Computed values

Pd2Pt4Ge3 in Amm2, no. 38 by SevenNet-l3i5 (machine-learned potential) => V/N 15.8 Å^3/atom
Mg2Cd2SSeTe2 in Pmm2, no. 25 by LDA => V/N 28.9 Å^3/atom
MgSnSSe in R3m, (11-20) surface, 3.9 Å film by vdW-DF2 => EA 2.84 eV
Mg4SnGeSi2N8 in P1 by PET-MAD-S 1.6 (machine-learned potential) => V/N 11.7 Å^3/atom
TiSiO4 in F-43m, no. 216, Bi incorporated on the Si sublattice, 1-in-4 replacement by PBEsol => average distance from the dopant site to its 4 nearest neighbors 2.094 Å, lattice volume change on a per-atom basis -4.008 %
Fe2Ni, (10-10)-oriented slab, ~10 Å thick ({211} of the parent cubic lattice) by RPBE => near-Fermi-level density of states (DOS, window half-width ≈ 0.2 eV) 1.040 states/eV per atom, near-EF spin polarization -67.19 %, largest local spin magnetic moment μ_spin 3.011 μB
Sn2SiGe7C10 in C2, no. 5 by r2SCAN => V/N 12.5 Å^3/atom
ordered In0.4Ga0.6As in C2, no. 5, (100) facet, 18.5 Å thick layer by PBE (remark: doubtful: it includes the strain energy of another functional's geometry) => surface energy per unit area 0.67 J m-2